According to optB88-vdW//rev-vdW-DF2, MoCl₄ on Mo₃Si(110) with Si termination and an I precoverage of 5.9 per nm² (periodic surface cell of 1.35 square nanometres) (remark: the same calculation in rev-vdW-DF2 missed its lab check on clean surfaces; it may split as it lands; it binds differently on the clean surface) has a change in adsorbate binding energy from the clean surface (positive = weakened, negative = strengthened) of 2.70 eV.
According to HSE06 on r2SCAN+rVV10 geometries, a free-standing ZrO₂ slab (parent phase: polar orthorhombic Pca21, orientation: (010), cation layers: 6) (polar axis along c, under -3% biaxial strain, clean surfaces) (remark: not checked against measurements; it may have no barrier to the lower form; only metastable) has a surface energy (mean of both faces, relative to the equally strained crystal) of 1.74 J/m^2, an energy above the unstrained bulk P21/c phase of 593.2 meV per cation and a size of the vacuum-level shift from one face to the other of 0.05 eV.